First-principles data

| compound | space group | system | functional | computed VBM–CBM gap [eV] |
|---|---|---|---|---|
| (001)-oriented Fe2Sn13 surface | P-1 | 15.7 Å thick | HSE06 | 0.00 |